crystal & space group & method & average bond length from Y to its 6 closest atoms [Å] \\
\hline
B-type yttrium oxide & - & DFT (r2SCAN) & 2.315 \\
YLuAt6 & Amm2 & r2SCAN+D3(BJ) & 3.145 \\
LaY$_3$Se$_6$ & Fdd2, No. 43 & hybrid DFT (HSE06) & 2.879 \\